At the r²SCAN+rVV10 shifted to the HSE06 gap level, Fr$_{2}$NaAs (P6$_{3}$/mmc) shows a RI at 589 nm (polarization ⊥ c) of 2.58 and a n (E ∥ c, λ = 589 nm) of 3.82. According to r²SCAN+U shifted to the HSE06 gap, ZnNiGeO$_{4}$ (P4$_{1}$22) has a zero-frequency electronic refractive index of 1.93, an electronic dielectric constant of 3.72, a refractive index at a wavelength of 589 nm of 1.96, a birefringence Δn at long wavelengths of 0.002, a Δn(589 nm) of 0.002 and an Abbe coefficient of 39. According to r²SCAN, YNi$_{3}$ (R$\bar{3}$m) has a bulk resistivity times mean free path along the axis where the product is largest of 20.7 ×10⁻¹⁶ Ω m² and a spin polarization of the current of 6 %. According to HSE, La$_{2}$SeCl$_{2}$ (R$\bar{3}$m) has a theoretical bandgap energy of 0.00 eV.